DFT results

Within r²SCAN, Cd2Hg3Zn3Te8 (P3m1, No. 156) is found to have a volume per atom of 32.8 Å3/atom.